First-principles data

With DFT (PBEsol), we obtain for NbVSn2O8 (Immm) an atomic volume of 11.6 Å³ per atom.